DFT results

2H-S2W, Pb dopant on a W site (Pb_{W}), chemical potentials referenced to the elemental phases by r2SCAN+rVV10 with HSE06 band edges (remark: not checked against measurements) → formation energy with Fermi level in mid gap 6.53 eV, most stable charge with Fermi level in mid gap -1 e
ordered Hf0.5Zr0.5O2 (P21), As dopant on a Hf site (As_{Hf}), ordered compound, μi set to the pure elements by HSE06 hybrid DFT (remark: a hybrid suits this metal reservoir poorly; not checked against measurements) → formation energy with Fermi level in mid gap 8.27 eV, most stable charge with Fermi level in mid gap -1 e, formation energy with Fermi level at valence band top (charge +1) 6.03 eV, formation energy with Fermi level at valence band top (charge -1) 11.14 eV
3C-CSi, Nb dopant on a C site (Nb_{C}), chemical potentials referenced to the elemental phases by HSE06 hybrid DFT (remark: a hybrid suits this metal reservoir poorly; not checked against measurements) → formation energy with Fermi level in mid gap 7.36 eV, most stable charge with Fermi level in mid gap 1 e, formation energy with Fermi level at valence band top (charge +3) 4.93 eV, formation energy with Fermi level at valence band top (charge +2) 5.51 eV, formation energy with Fermi level at valence band top (charge +1) 6.24 eV